First-principles data

DFT (r2SCAN) gives the dilute limit of Ne doping in ZrTa5C6 [#12] a heat of solution of Ne on C's site of 5.42 eV, a heat of solution of Ne on C's site at saturation of 5.42 eV and a change of volume by one atom of Ne on C's site of 9.3 Å³.